- CaY2O [R-3m]: PBEsol density 4.06 g/cc, energy relative to competing phases 150 meV/atom, N(EF) 0.92 per eV per atom
- LaPd2Ga2 [P4/nmm]: r2SCAN formation energy -0.9 eV per atom
- CeYRh4 [F-43m], compare: mixture: PBEsol DFT energy gap at the PBEsol level 0.00 eV
- BaCuScS3 (011) surface [Cmcm]: r2SCAN surface energy per unit area 0.6 J/m2
- Li3SrCuN2 [Imma]: r2SCAN density 3.46 g/cc, energy relative to competing phases 17 meV/atom, cohesive energy of the solid 3.35 eV per atom
- LiV3O6 [R3]: HSE06 calculated Eg (direct) 1.32 eV
- Mn2ZrF8·6H2O [C2/c]: r²SCAN+U+rVV10 magnetic moment 0.0 μB per atom
- HfCoSn [P-62m]: r2SCAN formation energy -0.4 eV per atom
- YbPdSn2 [Cmcm]: r2SCAN formation energy -0.7 eV per atom
- BaRh2Ge2 [I4/mmm]: revTPSS atomic volume 21 Å^3/atom
- Si2Se [Imma]: r2SCAN ε∞ (r2SCAN) 6.99
- BaMgCrF7 [P2_1/c]: r²SCAN+U atomic volume 13 Å^3/atom